3C-SiC in F-43m, Co_{C}, charge +2, 1 unpaired electron, Co relaxed off the site, like an interstitial beside a vacancy by HSE06 (partly with r²SCAN force constants) + T-matrix (remark: not checked against measurements; the defect's scattering is probably a little low; a charged defect's resonance can depend on the cell's size; leaves out scattering by the defect's spin or reorientation; from a small supercell, whose images affect the defect strongly; rough, as a distortion around the defect is nearly unstable) -> lowest resonant phonon-scattering frequency (sharp or broad, from the scattering phase shifts) 2.8 THz
cubic BAs, Fe_{B}, charge +1 by HSE06 (partly with r²SCAN force constants) + T-matrix (remark: not checked against measurements; from a small supercell, whose images affect the defect strongly) -> lowest resonant phonon-scattering frequency (sharp or broad, from the scattering phase shifts) 3.6 THz